DFT results

1. InAg2Sr2 (100) surface (space group C2/c, no. 15), 10.2 Å thick film: PBEsol work function 2.60 eV
2. sulphur trioxide (SO3) (space group P2_1/c, no. 14), substitutional P on the O site (site 2 of 3), substituted fraction x = 1/24: r²SCAN+D3(BJ) net spin magnetization integrated over the cell 1 Bohr magnetons, maximum atom-resolved spin moment 0.358 Bohr magnetons
3. NbTa3N4 (100) surface (space group Imm2, no. 44), 5.9 Å thick film: PBEsol near-Fermi-level density of states (DOS, window half-width ≈ 0.2 eV) 0.602 states/eV per atom
4. VHfGe (001) surface (space group P4/nmm, no. 129), 7.2 Å thick film: LDA work function 3.58 eV
5. Ni2Co (001) surface (space group Immm, no. 71), 14.7 Å thick film: MACE-MPA-0 (machine-learned potential) surface energy γ 2.66 J m-2
6. K2NiF4-type C2S, substitutional Au on the Si site, substituted fraction x = 1/5: r²SCAN+D3(BJ) net spin magnetization integrated over the cell 1 Bohr magnetons, maximum atom-resolved spin moment 0.444 Bohr magnetons
7. In2AgSbTe2 (110) surface (space group Cmc2_1, no. 36), 13.7 Å thick film: PBEsol valence band maximum below the vacuum level 4.50 eV
8. FeIrB (space group Fdd2), (010) surface, 9.7 Å film: PBEsol work function 5.27 eV
9. MoW4O12 (space group I4/mmm, no. 139), substitutional vanadium on the W site, substituted fraction x = 1/8: PBEsol substitution energy E_sub -1.21 eV
10. ZnTi4GeC2 (space group P-6m2, no. 187): PBEsol near-Fermi-level density of states (DOS, window half-width ≈ 0.4 eV) 0.521 states/eV per atom
11. Hg3MgSTe3 (space group Amm2, no. 38): AM05 (remark: doubtful: it includes the strain energy of another functional's geometry) formation energy from the elements -0.28 eV/atom
12. La8GeSe4S3 (space group R-3m), neutral Se vacancy (site 1 of 2), 32-atom cell: PBEsol near-Fermi-level density of states (DOS, window half-width ≈ 0.4 eV) 0.564 states/eV per atom
13. BiInAu3Sb (space group Amm2, no. 38): r²SCAN crystallographic density Dx 11.95 g/cm³, mean NN distance 2.829 Å, unit cell dimension a 5.587 Å, lattice constant b 13.44 Å, c-axis length 7.675 Å, mean bond length at the Bi site for 6-fold coordination 2.979 Å
14. Mo5V3 (space group Im-3m, no. 229), neutral Mo vacancy (next to 2 Mo and 6 V), 32-atom simulation cell, Mo-rich chemical potentials: PBEsol E_f 3.80 eV
15. LiAg3Ru2O6 (space group C2/m), (010) surface, 8.9 Å film: PET-OMat-S (machine-learned potential) surface energy γ 0.98 J m-2
16. Zn3Cd2MgSe6 (space group Cm, no. 8): PBEsol formation energy from the elements -0.71 eV/atom
17. lead(II,IV) oxide (Pb3O4) (space group Pbam, no. 55), substitutional Na on the Pb site (site 1 of 2), substituted fraction x = 1/12: r²SCAN unit cell dimension a 6.654 Å, lattice constant b 10.06 Å, c-axis length 3.476 Å, average nearest-neighbor distance at the 6-coordinate dopant site 2.400 Å, lattice volume change on a per-atom basis -2.486 %
18. Al6Ag (space group I4/mmm, no. 139), neutral Al vacancy (site 3 of 3), 35 atoms per supercell: MS-PBEl near-Fermi-level density of states (DOS, window half-width ≈ 0.4 eV) 0.339 states/eV per atom
19. SrH4N2 (space group Fddd, no. 70), substitutional Lu on the Sr site, substituted fraction x = 1/4: PBEsol (remark: doubtful: it relaxed to a cell whose proportions differ from the given one's by over 8%) net spin magnetization integrated over the cell 0.332 Bohr magnetons, maximum atom-resolved spin moment 0.006 Bohr magnetons
20. SrLi2AsH (space group Cmcm, no. 63): PBEsol cell volume per atom 16.8 Å³ per atom
21. ZrTiHfS3Se3 (space group R3, no. 146): TASK directionally averaged hole effective mass (harmonic mean) 0.307 m_e
22. HgCa2Br6 (space group C2/m, no. 12), neutral Br vacancy (next to 2 Ca and 1 Hg), 27-atom supercell, referenced to the pure elements: SOGGA (remark: doubtful: it includes the strain energy of another functional's geometry) E_f 2.51 eV
23. GaPd2CaGe (100) surface (space group P4/nmm, no. 129), 8.3 Å thick film: PBEsol work function 3.86 eV
24. CaBaGe (100) surface (space group Pnma, no. 62), 8.5 Å thick film: HSE06 work function 3.56 eV